[HSE] Zn2InHgAl2 (space group P4mm) (remark: doubtful): density of states within about 0.4 eV of the Fermi level = 0.280 states/eV per atom
[r²SCAN] La5TiAl2C2 (space group I4/mmm): density of states within about 0.4 eV of the Fermi level = 0.655 states/eV per atom, highest zone-centre vibration of the computed cell = 518.4 cm⁻¹
[rVV10] Hf2PTe2 (space group C2/m): density of states within about 0.4 eV of the Fermi level = 0.341 states/eV per atom
[MS-PBEl] ScTi2Nb3Mo3Ga3 (space group Cmm2): density of states within about 0.4 eV of the Fermi level = 0.552 states/eV per atom, energy of mixing from TiNbMoGa and ScNbMoGa in the P4mm structure = 7.745 meV/atom
[r²SCAN] YZn2 (space group Imma): density of states within about 0.4 eV of the Fermi level = 0.589 states/eV per atom, shear modulus (Hill average) = 46.49 GPa, Young's modulus (Hill average) = 115.0 GPa, highest zone-centre vibration of the computed cell = 201.5 cm⁻¹, Poisson's ratio (Hill average) = 0.237, longitudinal speed of sound in a polycrystal = 4.676 km/s
[GGA-PBEsol] Sc3HfNb2P6 (space group C2/m): density of states within about 0.4 eV of the Fermi level = 0.390 states/eV per atom
[r²SCAN+SOC] La4Y4BiSb3 (space group I4mm): density of states within about 0.4 eV of the Fermi level = 0.901 states/eV per atom, energy of mixing from LaYBi and LaYSb in the P4/nmm structure = 1.008 meV/atom
[GGA-PBEsol] FeNiPt8 (space group P2/m): density of states within about 0.4 eV of the Fermi level = 1.201 states/eV per atom, spin polarisation near the Fermi level = -10.71 %, shear modulus (Hill average) = 85.75 GPa, Young's modulus (Hill average) = 232.5 GPa, highest zone-centre vibration of the computed cell = 278.2 cm⁻¹, largest spin moment on one atom = 3.087 μB
[rVV10] VCrSe4 (space group P2/m) (remark: doubtful: two programs disagree under rVV10): density of states within about 0.4 eV of the Fermi level = 0.679 states/eV per atom, spin polarisation near the Fermi level = -7.24 %, energy of mixing from VSe2 and CrSe2 in the P-3m1 structure = 10.79 meV/atom
[r²SCAN] InGa5PBi5 (space group Pmm2): density of states within about 0.4 eV of the Fermi level = 0.102 states/eV per atom
[r²SCAN] PtPdSi (space group P4/nmm): density of states within about 0.4 eV of the Fermi level = 0.166 states/eV per atom, highest zone-centre vibration of the computed cell = 469.8 cm⁻¹
[GGA-PBEsol] Ga7N3Sb4 (space group R3): density of states within about 0.4 eV of the Fermi level = 0.188 states/eV per atom
[r²SCAN+rVV10] PtPdNi4 (space group F-43m): density of states within about 0.4 eV of the Fermi level = 1.336 states/eV per atom, spin polarisation near the Fermi level = -75.34 %, largest spin moment on one atom = 0.792 μB
[r²SCAN] Ta2TiN3 (space group P6_3/mmc): density of states within about 0.4 eV of the Fermi level = 0.433 states/eV per atom
[GGA-PBEsol] BaNi4O8 (space group R-3m): density of states within about 0.4 eV of the Fermi level = 0.662 states/eV per atom, spin polarisation near the Fermi level = 54.07 %, largest spin moment on one atom = 0.723 μB
[r²SCAN] VTaNbC3 (space group P-3m1), on the lattice of TiTaNbC3: density of states within about 0.4 eV of the Fermi level = 0.429 states/eV per atom